DFT results

Compound & Case & Method & Remark & Distance from the attacked B to the leaving C [Å] & Distance from the attacked B to the molecule's O [Å] & Distance from the molecule's O to the transferred H [Å] & Distance from the leaving C to the transferred H [Å] \\
\hline
Si₂₈B₂₄N₅₄C₈H₁₀ model of amorphous SiBCN with 8 at.% hydrogen & reaction B-C + CH3OH → B-OCH3 + H-C of one molecule with one B-C bond, at one 1.53 Å bond picked for a low transition state, with the attacked B bonded to 2 N and 1 C, and the leaving C to 2 B and 2 Si at angles of 86°, 113° and 129° to the bond, with the molecule beside it, before it reacts & r2SCAN+rVV10 & the glass is a bond-switching model & 1.52 & 3.60 & 0.97 & 3.90 \\